rev-vdW-DF2 run on orthorhombic MoO2Cl2 (molybdenum(VI) dichloride dioxide) (space group Pmc2_1) finished: volume = 23.9 Å³/atom